Task: estimate the optB88-vdW result for Ta2W2S3Se5 (space group P3m1).
Answer: DOS within ~0.4 eV of EF 0.347 states/eV per atom

Q: What does PBEsol give for Ti8Ir2Ga (space group C2/m)?
A: The DOS within ~0.4 eV of EF is 1.122 states/eV per atom.

Q: What does r2SCAN+SOC give for La2Ru3Ni (space group R-3m)?
A: The DOS within ~0.4 eV of EF is 0.855 states/eV per atom.

Q: What does PBEsol give for As substituting for Se (site 1 of 2) in MnSe (space group R-3m) (1 in 12) (remark: not the ground state)?
A: The DOS within ~0.4 eV of EF is 0.738 states/eV per atom, the spin polarisation near the Fermi level is -17.15 %, the cell spin magnetic moment is 47.34 μ_B and the largest local magnetic moment (spin contribution) is 3.789 μ_B.

Task: estimate the HISS result for the point defect W(Nb)× (site 4 of 6) in Nb14WRh (space group Cmmm) (supercell of 32 atoms).
Answer: DOS within ~0.4 eV of EF 0.854 states/eV per atom

Task: estimate the HSE06 result for SrPd2Ga (space group C2/m).
Answer: DOS within ~0.4 eV of EF 0.330 states/eV per atom

Task: estimate the WC result for Hf3Si2 (space group P4/mbm).
Answer: DOS within ~0.4 eV of EF 0.669 states/eV per atom

Q: What does r2SCAN+SOC give for the point defect Xe(i)× in La8Si5As (space group I-4) (supercell of 28 atoms)?
A: The DOS within ~0.4 eV of EF is 0.670 states/eV per atom.